| Formula | Method | Remark | Result |
|---|---|---|---|
| tetragonal molybdenum dioxide (100) on a bismuth(01-12) substrate | r2SCAN+rVV10 | - | ideal work of separation (W_sep) 0.489 J/m2; shortest nearest-neighbor distance across the interface 2.76 Å; work function difference (MoO2 minus Bi) 2.02 eV |
| cobalt monosilicide (100) on a manganese(II) oxide (100) substrate | r2SCAN+rVV10 | this method failed a lab check: work of separation | ideal work of separation (W_sep) 2.05 J/m2 |
| nickel monosilicide (011) on a Pd3Te2(110) substrate | r2SCAN+rVV10 | - | ideal work of separation (W_sep) 2.33 J/m2; shortest nearest-neighbor distance across the interface 2.31 Å; work function difference (NiSi minus Pd3Te2) -0.118 eV |
| rhodium(111)/tungsten trioxide (001) stack | r2SCAN+rVV10 | this method failed a lab check: a work of adhesion's change between two substrates | separation work 0.830 J/m2; work of adhesion Wad (at most 2γ_metal) 0.834 J/m2; wetting angle θ 133 deg |
| K2HgO2(001) on a strontium sulfide (100) substrate | r2SCAN+rVV10 | - | ideal work of separation (W_sep) 0.283 J/m2; shortest nearest-neighbor distance across the interface 2.51 Å; interfacial dipole -1.23 eV |
| scandium trialuminide (100) on a molybdenum mononitride (10-10) substrate | r2SCAN+rVV10 | - | ideal work of separation (W_sep) 3.50 J/m2; shortest nearest-neighbor distance across the interface 1.97 Å; work function difference (ScAl3 minus MoN) -0.693 eV |
| magnesium(0001) on a magnesium stannide (111) substrate | r2SCAN+rVV10 | this method failed a lab check: work of separation | ideal work of separation (W_sep) 0.749 J/m2 |
| silver(111) on a NaHoS2(0001) substrate, coincidence cell 2 | r2SCAN+rVV10 | this method failed a lab check: work of separation | ideal work of separation (W_sep) 0.421 J/m2 |
| tin selenide (111) [Cmcm] on a molybdenum diselenide (0001) substrate, coincidence cell 2 | r2SCAN+rVV10 | - | ideal work of separation (W_sep) 0.389 J/m2; shortest nearest-neighbor distance across the interface 3.23 Å |
| CdZnTe2(100) [zincblende (110)] on a Ca4Bi2O(001) substrate | r2SCAN+rVV10 | - | ideal work of separation (W_sep) 0.410 J/m2; shortest nearest-neighbor distance across the interface 3.00 Å; interfacial dipole 0.761 eV |
| RbTmO2(0001) on a lutetium phosphate (100) substrate | r2SCAN+rVV10 | - | ideal work of separation (W_sep) 0.293 J/m2; shortest nearest-neighbor distance across the interface 3.15 Å; interfacial dipole -0.435 eV |
| Im-3m Cs(110) on Fd-3m La2Hf2O7(110) | r2SCAN+rVV10 | this method failed a lab check: work of separation | ideal work of separation (W_sep) 0.345 J/m2 |
| holmium oxide (110) on a RbDyO2(10-14) substrate | r2SCAN+rVV10 | - | ideal work of separation (W_sep) 1.42 J/m2; shortest nearest-neighbor distance across the interface 2.24 Å; interfacial dipole 0.961 eV |
| cubic tantalum nitride (100) on a Zr3GeO8(001) substrate | r2SCAN+rVV10 | this method failed a lab check: work of separation | ideal work of separation (W_sep) 2.33 J/m2 |
| silver aluminum sulfide (101) on a calcium fluoride (110) substrate, coincidence cell 2 | r2SCAN+rVV10 | - | ideal work of separation (W_sep) 0.928 J/m2; shortest nearest-neighbor distance across the interface 1.73 Å; interfacial dipole 2.76 eV |
| I-4 Ni3P(110) on Fm-3m RbBr(100) | r2SCAN+rVV10 | this method failed a lab check: work of separation | ideal work of separation (W_sep) 0.417 J/m2 |
| sodium(100) on an yttrium monoselenide (100) substrate, coincidence cell 2 | r2SCAN+rVV10 | - | ideal work of separation (W_sep) 0.568 J/m2; shortest nearest-neighbor distance across the interface 2.84 Å; work function difference (Na minus YSe) 0.00359 eV |
| Cu3Au(111)/potassium chloride (001) stack | r2SCAN+rVV10 | this method failed a lab check: a work of adhesion's change between two substrates | separation work 0.390 J/m2; work of adhesion Wad (at most 2γ_metal) 0.392 J/m2; wetting angle θ 139 deg |
| aluminum(111) on an IrGe(001) substrate, coincidence cell 4 | r2SCAN+rVV10 | - | ideal work of separation (W_sep) 2.67 J/m2; shortest nearest-neighbor distance across the interface 2.51 Å; work function difference (Al minus IrGe) -0.682 eV |
| Pnma CoB(001) on Pnma YAlO3(110) | r2SCAN+rVV10 | this method failed a lab check: work of separation | ideal work of separation (W_sep) 1.67 J/m2 |
| P42/mnm TaO2(100) on I-42d CuInS2(103) | r2SCAN+rVV10 | this method failed a lab check: work of separation | ideal work of separation (W_sep) 1.04 J/m2 |
| platinum(111)/scandium oxide (110) stack | r2SCAN+rVV10 | this method failed a lab check: a work of adhesion's change between two substrates | separation work 1.40 J/m2; work of adhesion Wad (at most 2γ_metal) 1.40 J/m2; wetting angle θ 110 deg |
| sodium(110) on a vanadium dihydride (110) substrate, coincidence cell 4 | r2SCAN+rVV10 | - | ideal work of separation (W_sep) 1.04 J/m2; shortest nearest-neighbor distance across the interface 2.25 Å; work function difference (Na minus VH2) -1.02 eV |
| tricalcium tungstate (010) on a ruthenium diantimonide (110) substrate | r2SCAN+rVV10 | - | ideal work of separation (W_sep) 0.771 J/m2; shortest nearest-neighbor distance across the interface 2.03 Å; interfacial dipole -0.612 eV |
| magnesium(10-10) on a Ti8Se3(001) substrate | r2SCAN+rVV10 | - | ideal work of separation (W_sep) 1.71 J/m2; shortest nearest-neighbor distance across the interface 2.68 Å; work function difference (Mg minus Ti8Se3) -0.0994 eV |
| Fm-3m Na2O(111) on Fm-3m CaF2(111), fit 2 | r2SCAN+rVV10 | - | ideal work of separation (W_sep) 0.221 J/m2; shortest nearest-neighbor distance across the interface 2.33 Å; interfacial dipole -0.0769 eV |
| cesium auride (110) on a magnesium stannide (111) substrate | r2SCAN+rVV10 | - | ideal work of separation (W_sep) 0.662 J/m2; shortest nearest-neighbor distance across the interface 2.64 Å; interfacial dipole -1.14 eV |
| thorium diselenide (001) on a molybdenum diselenide (0001) substrate | r2SCAN+rVV10 | - | ideal work of separation (W_sep) 0.372 J/m2; shortest nearest-neighbor distance across the interface 3.25 Å; interfacial dipole 1.30 eV |
| R-3m NaErS2(0001) on C2/m Lu2Si2O7(110) | r2SCAN+rVV10 | - | ideal work of separation (W_sep) 0.545 J/m2; shortest nearest-neighbor distance across the interface 2.11 Å; interfacial dipole -2.19 eV |
| aluminum(111) on a Pd16S7(110) substrate | r2SCAN+rVV10 | - | ideal work of separation (W_sep) 3.28 J/m2; shortest nearest-neighbor distance across the interface 2.33 Å; work function difference (Al minus Pd16S7) -0.675 eV |
| barium fluoride (111) on a strontium metavanadate (100) substrate | r2SCAN+rVV10 | - | ideal work of separation (W_sep) 0.150 J/m2; shortest nearest-neighbor distance across the interface 2.68 Å; interfacial dipole 0.0996 eV |
| hexagonal gallium nitride (11-20) on an antimony trisulfide (100) substrate | r2SCAN+rVV10 | - | ideal work of separation (W_sep) 0.554 J/m2; shortest nearest-neighbor distance across the interface 2.35 Å; interfacial dipole -0.141 eV |